Task: estimate the PBEsol ΔSCF on r2SCAN+rVV10 geometries result for a surface Mo atom (bonded to H and 10 Mo, and to C of the adsorbate; level with the adsorbate-free surface's top heavy atom) beside the adsorbed product of the step OMe* → H2C=O* + H* (earlier: OMe is adsorbed alone) on uncovered (110) face of molybdenum (coverage 0.89 per nm²) (remark: the product may have lower forms).
Answer: binding energy E_b of the molybdenum 3d5/2 level with respect to the Fermi energy after calibration to one experimental line 227.72 eV and E_B(Mo 3d5/2) − E_B(substrate Mo 3d5/2) -0.17 eV